Simulation summary

We ran r2SCAN on r2SCAN+rVV10 geometries on a surface Mo atom (bonded to H and 10 Mo; level with the adsorbate-free surface's top heavy atom; one of 2 alike) beside the adsorbed product of the step NMe2* → MeN=CH2* + H* (earlier: NMe2 is adsorbed alone) on bare (110)-oriented molybdenum surface (at a coverage of 0.89/nm²) (remark: the product may have lower forms) and found that its ground-state Bader charge of Mo is 0.12 e, its Q_Bader of Mo (final state, incl. core-hole charge) is -0.33 e and its range of initial-state Mo 3d5/2 core-level shifts among like atoms (max − min) is 0.06 eV.